SnNiCu$_{2}$O$_{4}$ in P2/m, no. 10 by r²SCAN+U => energy difference ΔE = E(AFM) − E(FM) with both states in the same structure -3.6 meV per magnetic atom, Δ(E$_{AFM}$ − E$_{FM}$) per +1% volumetric strain 0.15 meV per magnetic atom, ratio of local moment magnitudes in the ferromagnetic state to those in the antiferromagnetic state 1.01, relative volume excess of the ferromagnetic state over the antiparallel spin state 0.02 %
ReHfBa$_{2}$O$_{6}$ in Fm$\bar{3}$m, no. 225, spin-restricted by DFT-r2SCAN => formation energy per atom -2.90 eV per atom
Cu$_{2}$BaO$_{2}$ in I4$_{1}$/amd, no. 141 by DFT-r2SCAN => density 5.98 g/cc, cohesive energy (E$_{coh}$) 4.60 eV per atom
AuTm$_{4}$N$_{3}$ in P6$_{3}$/mmc, no. 194 by DFT-r2SCAN => formation energy per atom -1.72 eV per atom